Compound & Space group & Case & Functional & Remark & E$_{f}$ [eV/atom] & experiment \\
\hline
TiTa4Mo5 & P4/mmm & - & r²SCAN+D3(BJ)-ATM & doubtful: it includes the strain energy of another functional's geometry & -0.2 & - \\
Nb2Mn3Al & P63/mmc & - & optB88-vdW & doubtful: it includes the strain energy of another functional's geometry & -0.2 & - \\
Mg2BeHg9S6Te6 & Cm & - & PET-OMat-S (machine-learned potential) & - & -0.3 & - \\
Mg$_{2}$MnI$_{6}$ & P$\bar{3}$1m & freestanding sheet, layer count 1 & r²SCAN+rVV10 & - & -1.3 & - \\
CdHg$_{2}$Zn$_{2}$Se$_{5}$ & Imm2 & - & DFT-PBEsol & - & -0.4 & - \\
Ti$_{3}$Cr$_{3}$Si$_{2}$ & R32 & - & revTPSS & doubtful: it includes the strain energy of another functional's geometry & -0.4 & - \\
VNi$_{2}$Zn & P4/mmm & - & hybrid DFT (HSE06) & doubtful: it includes the strain energy of another functional's geometry & -0.2 & - \\
Sr4Al2Ge2BiAs & Pm & - & DFT (LDA) & doubtful: it includes the strain energy of another functional's geometry & -0.6 & - \\
NbVO$_{5}$ & Pmn2$_{1}$ & - & rMS-RPBEl & doubtful: it includes the strain energy of another functional's geometry & -2.3 & - \\
In2Te & P-3m1 & - & DFT (LDA) & - & -0.2 & In2Te (phase not stated): formation enthalpy -19.1 kcal/mol (298 K) \\
HfPtGe & Pnma & - & hybrid DFT (HSE06) & - & -1.1 & - \\
La$_{3}$Cu & Pnma & - & hybrid DFT (HSE06) & doubtful: it includes the strain energy of another functional's geometry & -0.1 & - \\
Be$_{2}$Zn$_{2}$TeS$_{3}$ & Cm & - & hybrid DFT (HSE06) & doubtful: it includes the strain energy of another functional's geometry & -0.8 & - \\
HfSSe & Cm & - & rVV10 & - & -1.5 & - \\
Co5Ga6 & Immm & - & DFT-PBEsol & - & -0.3 & - \\
Zn$_{8}$N$_{4}$H$_{3}$F & C222 & - & PET-MAD-S 1.6 (machine-learned potential) & - & -0.2 & - \\